formula & symmetry & system & method & remark & result \\
\hline
Sr-Pt-Au-Ga compound Sr2Pt3AuGa4 & P-4m2 & - & r²SCAN & - & volume 20.2 Å³ per atom \\
Co-Cu compound Co3Cu5 & P4/mmm & - & EAM (force field) & - & volume 11.6 Å³ per atom \\
yttrium nickel telluride (Y5NiTe4) & I4/m & - & PBEsol & without LO-TO splitting & highest zone-center phonon frequency 189 cm⁻¹ \\
Ti-Ru-Ir compound TiRuIr2 & P4/mmm & - & SCAN & - & theoretical band gap 0.00 eV \\
CaLiBN2 & I-4m2 & - & r²SCAN & doubtful & hole mass (harmonic mean over directions) 3.300 m_e \\
BaZn2Si & R3m & - & HSE06 & - & density of states within about 0.2 eV of the Fermi level 0.325 states/eV per atom; mean Fermi velocity 4.459 10⁵ m/s \\
cadmium hafnium oxide (CdHfO3) & R3c & 100% unlike-species pairs, R3 ordering & r²SCAN & - & volume 12.7 Å³ per atom \\
Mn-Cu-Al compound Mn4CuAl5 & P4/mmm & - & TASK & - & net magnetic moment 1.26 μB per atom \\
GaBNAs & Cmm2 & - & r2SCAN+D3(BJ) & doubtful & mean electron effective mass 0.32 electron masses \\
Nb-Al compound Nb3Al2 & P4/mbm & under 10 GPa pressure & vdW-DF-C09 & - & density of states within about 0.2 eV of the Fermi level 0.391 states/eV per atom \\
Nb-Mo compound NbMo3 & Immm & - & HSE06 & - & theoretical band gap 0.00 eV \\
Be3PbS3Se & Pmm2 & - & r²SCAN & - & volume 19.0 Å³ per atom \\
Lu-Mn-Sn compound LuMn2Sn2 & I4/mmm & - & PBEsol & not the ground state & volume 19.3 Å³ per atom \\
TlGaSeTe & R3m & - & PET-OMAD-S+D3(BJ) (machine-learned potential) & - & shear modulus (Hill average) 16.40 GPa; Young's modulus (Hill average) 42.36 GPa; elastic constant C11 59.19 GPa; elastic constant C12 23.32 GPa; elastic constant C13 20.35 GPa; elastic constant C33 57.82 GPa \\
wurtzite InSb & - & - & HSE06 & doubtful: it includes the strain energy of another functional's geometry & energy relative to the C2/m structure -326.1 meV/atom \\
Ga2TeSe4 & I4/m & +1% [001] uniaxial strain & SCAN+rVV10 & - & mean electron effective mass 0.23 electron masses \\
Co-Ni compound CoNi5 & Cmmm & - & MEAM (force field) & - & bulk modulus 193 GPa \\
Hf-Mg-Ti-Bi compound HfMgTi2Bi2 & I4mm & - & r²SCAN & - & elastic constant C44 21.25 GPa; Poisson's ratio (Hill average) 0.321; longitudinal speed of sound in a polycrystal 3.682 km/s; transverse speed of sound in a polycrystal 1.892 km/s; elastic Debye temperature 223.6 K \\
Ta-Pt compound TaPt7 & Fm-3m & - & GFN1-xTB (tight binding) & - & lowest optical phonon at the zone centre (negative if imaginary) -50.54 cm⁻¹ \\
copper germanide (Cu2Ge) & Pnma & - & PBEsol & - & density of states within about 0.4 eV of the Fermi level 0.310 states/eV per atom; energy relative to the Fm-3m structure -96.62 meV/atom \\
CsNaZn3O4 & Cm & - & MACE-MPA-0 (machine-learned potential) & - & bulk modulus 69 GPa \\
silver tungsten bromide (Ag2WBr6) & R-3 & - & r2SCAN+rVV10 & doubtful: a missing or small moment may come from starting with too little spin, or none & theoretical band gap 0.00 eV \\
Pt2SnSTe4Se & Cm & strained +1.5% in shear between [001] and [010] & rVV10 & - & density of states within about 0.2 eV of the Fermi level 0.310 states/eV per atom; energy relative to the unstrained cell 0.264 meV/atom; shear stress 0.210 GPa \\
Al5InAs3P3 & P3m1 & under uniaxial strain of -2.25% in the [11-20] direction, other dimensions fixed & GFN1-xTB (tight binding) & - & energy relative to the unstrained cell 3.522 meV/atom; uniaxial stress, positive in tension -2.221 GPa \\
Ca2Au2Ga3Al & Cm & +1.2% uniaxial strain along [100] & MACE-MPA-0 (machine-learned potential) & - & volume 20.2 Å³ per atom \\
Ru-Ag compound RuAg & Pm-3m & - & HSE06 & - & volume 15.2 Å³ per atom \\
C4H5N3O2 & P1 & under 4 GPa pressure & LDA & - & theoretical smallest direct gap 1.962 eV \\
Au-Ag-Sn-Bi compound Au3Ag6Sn2Bi & P3m1 & - & PET-OMat-S (machine-learned potential) & without LO-TO splitting & highest zone-center phonon frequency 127 cm⁻¹ \\
PbSnHg2Se4 & R3m & - & PBEsol & - & volume 25.0 Å³ per atom \\
HfNbCoGe2 & C2/m & - & PBEsol & - & volume 15.4 Å³ per atom \\
ScSrBaSbO6 & R3 & in the BaSrScBiO6 lattice & PBEsol & doubtful & hole mass (harmonic mean over directions) 2.171 m_e \\
Mg-Ta-Ru compound MgTaRu2 & Fm-3m & - & HSE06 & - & density of states within about 0.2 eV of the Fermi level 0.521 states/eV per atom; mean Fermi velocity 5.598 10⁵ m/s \\